Simulation summary

crystal	space group	method	result
Sr2NpZrS6	P21/c	r²SCAN+rVV10	quadrupole coupling size (Zr) 8.78 MHz; highest NQR line (Zr) 2.53 MHz
LaRhTe	P6_3/mmc, No. 194	r2SCAN	states at the Fermi level per eV per atom of its element (La 5d) 0.43; states at the Fermi level per eV per atom of its element (La 4f) 0.047; states at the Fermi level per eV per atom of its element (Rh 4d) 0.14; states at the Fermi level per eV per atom of its element (Te 5s) 0.003; states at the Fermi level per eV per atom of its element (Te 5p) 0.073
IrPtP	P2_1/c, No. 14	r2SCAN	volume 15.3 Å³ per atom
Cs2DyCl5	Pnma, No. 62	r²SCAN+rVV10	electrons per atom (filled shells, Cs 5p) 6.0; band centre from the valence band top (filled shells, Cs 5p) -5.83 eV; electrons per atom (filled shells, Dy 5d) 1.7; electrons per atom (filled shells, Cl 3p) 5.6; band centre from the valence band top (filled shells, Cl 3p) -1.01 eV